First-principles data

When Hf4CNS2 (P312) is calculated with MACE-MPA-0 (machine-learned potential), the G_VRH is 100.5 GPa, the Hill-averaged Young's modulus is 252.1 GPa, the max. Γ phonon freq. (computed cell) is 512.1 cm⁻¹ and the total energy with respect to the P-3m1-ordered phase is -6.093 meV/atom. We ran PET-OMAD-S (machine-learned potential) on cubic strontium tin oxide and found that its G_VRH is 91.73 GPa, its Hill-averaged Young's modulus is 229.3 GPa, its elastic tensor component C11 is 302.2 GPa, its elastic tensor component C12 is 78.01 GPa, its elastic tensor component C44 is 80.21 GPa and its VRH Poisson's ratio is 0.250. We ran PET-OMAD-S (machine-learned potential) on fcc gold and found that its G_VRH is 17.56 GPa, its Hill-averaged Young's modulus is 50.83 GPa, its elastic tensor component C11 is 176.5 GPa, its elastic tensor component C12 is 152.9 GPa and its elastic tensor component C44 is 22.92 GPa. As measured, it has a shear modulus of 28 GPa (hard), a Young's modulus of 82.7 GPa (298 K), a C11 of 192.44 GPa (single crystal, 296.5 K), a C12 of 164.5 GPa (single crystal) and a C44 of 41.5 GPa (single crystal). When Al4P3As (Pm) is calculated with GFN1-xTB (tight binding), the G_VRH is 35.27 GPa, the Hill-averaged Young's modulus is 90.45 GPa, the VRH Poisson's ratio is 0.282, the hardness (Vickers, empirical estimate) is 5.326 GPa, the longitudinal acoustic velocity (polycrystalline average) is 6.595 km s⁻¹ and the polycrystalline transverse sound velocity is 3.633 km s⁻¹.